Calculated properties

| crystal | space group | system | functional | bulk modulus [GPa] | observed |
|---|---|---|---|---|---|
| Co₂PtNi | Cmmm | - | EAM (force field) | 195 | - |
| CoAg2Cu | P2/m | - | MACE-MPA-0 (machine-learned potential) | 116 | - |
| Mo | Im-3m | - | GGA-PBEsol | 280 | bulk modulus 273 GPa (bcc, 298 K) |
| Zr₂SSe₃ | P3m1 | at the lattice parameters of Sn₂SSe₃ | MACE-MPA-0+D3(BJ) (machine-learned potential) | 26 | - |